At the r2SCAN meta-GGA level, Ga3B2Bi5 (#119) (remark: without LO-TO splitting) shows an ω_max(Γ) of 466 cm⁻¹.

At the r2SCAN meta-GGA level, Mo3Rh5 (#38) shows a DOS near EF (about ±0.4 eV) of 0.756 states/eV per atom.

According to r2SCAN meta-GGA, Cd2Hg2STe3 (R3m) has a ΔHf of -0.37 eV per atom.

According to r2SCAN meta-GGA, wurtzite-stannite Cu2CdSiSe4 (ε_[010] = +3%, uniaxial) has a V/N of 22.7 Å^3/atom.

At the DFT (PBEsol) level, NbRh (#123) (under +3.6% shear between [100] and [001]) (remark: without LO-TO splitting) shows an ω_max(Γ) of 225 cm⁻¹.

At the BEEF-vdW level, MgAs2P2 (#14) (remark: doubtful: the gap is so narrow that the bands may be inverted) shows an orientationally averaged effective hole mass (harmonic average) of 0.288 m_0.

According to HSE12s, ordered Na0.5Li0.5BeAs (#164) has a calculated Eg of 2.05 eV.

According to r2SCANh+SOC, HgSiF6 (#148) (fixed HgGeF6 cell) has a calculated Eg of 4.76 eV.

According to r2SCAN meta-GGA, Cu2TiP2 (P-3m1) has a C33 of 226.6 GPa, a C44 of 71.42 GPa, a Voigt-Reuss-Hill Poisson ratio ν_VRH of 0.282, a longitudinal wave velocity of the polycrystalline aggregate of 6.508 km s⁻¹, an isotropic aggregate VS of 3.583 km s⁻¹ and a Debye temperature derived from elastic moduli of 490.4 K.

At the r2SCAN meta-GGA level, CaAlSb (#139) shows a calculated Eg of 0.00 eV.

At the SevenNet-l3i5 (machine-learned potential) level, YLaNi4Ga2 (#187) shows a modulus of rigidity (Hill average) of 31.72 GPa, a VRH-averaged elastic modulus E of 85.87 GPa, a C11 of 164.3 GPa, a C12 of 89.53 GPa, a C13 of 68.74 GPa and a C33 of 118.2 GPa.

According to PET-OMat-S (machine-learned potential), Pd4Mg3Al (#139) has a V/N of 15.7 Å^3/atom.